{"compound": "AlSe2 (aluminum selenide)", "space_group": "Pa-3, cubic", "method": "HSE06+D3(BJ)", "remark": "doubtful: it includes the strain energy of another functional's geometry", "relative energy vs. the P1 polymorph [meV/atom]": 120.4}
{"compound": "MoSeTe", "space_group": "P-3m1", "method": "rev-vdW-DF2", "relative energy vs. the P1 polymorph [meV/atom]": -41.44}